Computed values

According to BEEF-vdW, 2H-NbS2 (-1.2% equibiaxial strain in (0001)) has a density of electronic states g(E) within roughly 0.2 eV on either side of the Fermi level of 0.905 states/eV per atom, a strain energy of 4.423 meV/atom and a mean in-plane normal stress in the tension-positive convention of -2.758 GPa.